[DFT (r2SCAN)] HoPaO4 (R-3m): density = 9.91 g/cm³, energy above competing phases = 11 meV/atom
[DFT (r2SCAN)] Ga37As34 (P3), (10-10) surface plane (remark: on the second side of (10−10), nearest to As and Ga): barrier to splitting gaseous H2 in r2SCAN = 0.17 eV, transition-state energy for splitting H2 in r2SCAN = 0.17 eV
[r2SCANh] ZrTa7V7WO40 (P1): calculated band gap = 3.52 eV
[DFT (r2SCAN)] Ga2AlS4 (R-3m): electronic permittivity by r2SCAN = 5.63
[DFT (PBEsol)] TiV5W3Ag (P4/nmm): density = 11.10 g/cm³, energy above competing phases = 21 meV/atom, states at Fermi level = 0.97 per eV per atom
[DFT (PBEsol)] Hf4Ti2C2N3 (C2/m): density = 10.97 g/cm³, energy above competing phases = 63 meV/atom, states at Fermi level = 0.34 per eV per atom
[DFT (r2SCAN)] YFe4Pt2 (P42/mnm), (210) surface plane: surface energy = 1.83 J/m2
[DFT (r2SCAN)] Ag2AlO2 (P-3m1): energy of formation = -1.71 eV/atom
[G0W0 with the Bethe-Salpeter equation (from r2SCAN)] LiN3O4·2H2O (C2/c): calculated optical gap by G0W0 and the Bethe-Salpeter equation = 3.40 eV, energy of the lowest direct exciton by G0W0 and the Bethe-Salpeter equation = 3.46 eV, calculated binding energy of the exciton that the optical gap counts = 3.25 eV
[r2SCAN+rVV10] K2Ni9In2Sn5 (P-3m1): energy of formation = -0.17 eV/atom
[DFT (r2SCAN)] Ti5V3B8C4 (R-3m) (remark: the magnetic order is undecided): largest atomic moment = 0.34 μB, magnetisation = 0.03 T, size of the spin polarisation at Fermi level = 40 %, lead of parallel spins over the best other order = 1 meV per magnetic atom
[r2SCAN+U] Be2NiMnAl2O8 (P21/c), (11-1) surface plane: surface energy = 1.69 J/m2
[DFT (r2SCAN)] W2B3 (Pnma): density = 13.72 g/cm³, energy above competing phases = 16 meV/atom, cohesive energy = 7.26 eV/atom, states at Fermi level = 0.20 per eV per atom
[DFT (r2SCAN)] Pd2PTe3 (P-3m1): density = 7.43 g/cm³, energy above competing phases = 185 meV/atom, cohesive energy = 3.26 eV/atom, states at Fermi level = 0.37 per eV per atom
[hybrid DFT (HSE06)] AlPoAt (Pnma): calculated band gap = 2.06 eV
[DFT (r2SCAN)] Zn3(BO3)F3 (P63/m): binding energy of a hydrogen-like donor = 135.91 meV, orbital radius of a hydrogen-like donor = 6.8 Å, static permittivity that screens a point charge = 8.2